SrNbRu2Si2 in P4mm / PBE / density of states within about 0.2 eV of the Fermi energy 0.801 states/eV per atom
SnCuO2 in P4mm / r²SCAN+D3(BJ) (remark: doubtful) / density of states within about 0.2 eV of the Fermi energy 0.272 states/eV per atom
WCr3N4 in P-6m2, -2.4% biaxial strain in the (11-20) plane, other dimensions held / PBEsol (remark: doubtful) / density of states within about 0.2 eV of the Fermi energy 0.622 states/eV per atom
CdI2-type FeBr2, +2% uniaxial strain along [11-20], other dimensions held / r²SCAN+rVV10 / density of states within about 0.2 eV of the Fermi energy 0.853 states/eV per atom / average Fermi velocity 1.501 10⁵ m/s / spin polarisation near the Fermi level -100 % / highest spin magnetic moment among all atomic sites 3.582 Bohr magnetons [experiment: unstrained FeBr2 (hexagonal, P-3m1): ordered moment = 4.4 μB (for Fe, neutron diffraction)]